Computed values

## V5CN4 in I4/m
PET-OMat-S (machine-learned potential) results
lowest optical phonon at the zone centre (negative if imaginary): 150.8 cm⁻¹

## rhombohedral Al2NP in R3m, ε_biax = +1.5% in the (0001) plane
DFT-LDA results
lowest optical phonon at the zone centre (negative if imaginary): 150.7 cm⁻¹

## rhombohedral ordered Mg0.5Zn0.5O in R-3m, [0001] axis strained uniaxially by -1%
DFT (PBEsol) results
lowest optical phonon at the zone centre (negative if imaginary): 169.9 cm⁻¹
mean electronic relative permittivity: 4.021

## InGaS3 in R3c, -3% biaxial strain in the (0001) plane
DFT (PBEsol) results
lowest optical phonon at the zone centre (negative if imaginary): 62.75 cm⁻¹

## InGaSe2 in R3m
r²SCAN+D3(BJ) results
lowest optical phonon at the zone centre (negative if imaginary): 48.85 cm⁻¹

## monoclinic AlGa2P3 in Cc
DFT-LDA results
lowest optical phonon at the zone centre (negative if imaginary): 82.21 cm⁻¹

## CdHgSTe in P3m1, +0.5% uniaxial strain along [0001]
PBE+D3(BJ) results
lowest optical phonon at the zone centre (negative if imaginary): 18.78 cm⁻¹

## HfNbRu2O8 in C2/m
MACE-MPA-0 (machine-learned potential) results
lowest optical phonon at the zone centre (negative if imaginary): 38.08 cm⁻¹

## rhombohedral ordered Sc0.8Al0.2N in R-3m
DFT (PBEsol) results
lowest optical phonon at the zone centre (negative if imaginary): 127.4 cm⁻¹

## monoclinic ordered Cd0.5Zn0.5WO4 in P2
DFT (PBEsol) results
lowest optical phonon at the zone centre (negative if imaginary): 72.40 cm⁻¹

## FeMn2 in P-3m1
rVV10 results
remark: doubtful
lowest optical phonon at the zone centre (negative if imaginary): 126.4 cm⁻¹

## InAlO3 in P63/mmc, +0.5% biaxial strain in the (0001) plane
DFT (PBEsol) results
lowest optical phonon at the zone centre (negative if imaginary): 91.46 cm⁻¹
mean electronic relative permittivity: 3.968
long-wavelength refractive index (mean over directions): 1.992
birefringence (extraordinary less ordinary index): -0.053